Within transition-state theory on rev-vdW-DF2//r²SCAN+rVV10, MoCl5 adsorbed on a full inhibitor layer of methanesulfonic acid (bound by MeSO3H + OH* → CH3SO3* + H2O; 3.4 per nm²) on a-SiO₂ (4.1 OH/nm²) (10 Pa gas pressure, 1.45 nm² cell) (remark: not checked against measurements; one patch of a glass that a learned potential made; the slab has a lower form; with estimated vibrations) is found to have a log10 of the equilibrium fractional coverage by the intact molecule at 400 °C, ignoring reactions of -9.4.